Calculated properties

When tetragonal Fe2B (space group I4/mcm) is calculated with r2SCAN+rVV10, the net magnetic moment is 1.5 μB per atom. In experiments on it, the saturation moment per atom is 1.28 μB (Al2Cu type, bulk magnetic measurements).